Calculated properties

When Ni₃TeO₆ (trinickel tellurate) (space group R3) is calculated with r2SCAN+U, the bulk-to-shear modulus ratio is 2.10, the longitudinal wave speed cL is 6.84 km s⁻¹, the transverse wave speed cT is 3.69 km s⁻¹, the mean acoustic wave velocity is 4.12 km s⁻¹, the T_Debye is 561 K and the amorphous limit of the lattice thermal conductivity is 1.7 W/(m K).
When SrPt (space group P6₃/mmc) is calculated with r²SCAN, the bulk modulus B0 is 62 GPa.